gaseous MoH2Cp2, 10 Pa in 100 Pa of N2 by unimolecular rate theory on ωB97M-V//PBE0-D3(BJ) (remark: this method missed its lab check on main-group rates; the fastest channel needs a change of spin, so may be far slower; spin-contaminated) → log₁₀ k_uni,tot (s⁻¹), upper bound for one-step decomposition at T = 100 °C -5.7, log₁₀ k_uni,tot (s⁻¹), upper bound for one-step decomposition at T = 200 °C -1.3, log₁₀ k_uni,tot (s⁻¹), upper bound for one-step decomposition at T = 300 °C 1.6, log₁₀ k_uni,tot (s⁻¹), upper bound for one-step decomposition at T = 400 °C 3.7, temperature giving an upper bound of 0.01 s⁻¹ on the total first-order rate constant for one-step unimolecular decomposition 180 °C
the gas-phase dissociative ionization e⁻ + ReH2 → ReH + H⁺ + 2 e⁻ by PBE0-D3(BJ)//ωB97X-D3(BJ) (remark: not checked against measurements; a ground state's spin is unsure) → thermochemical threshold Eth(0 K) 16.34 eV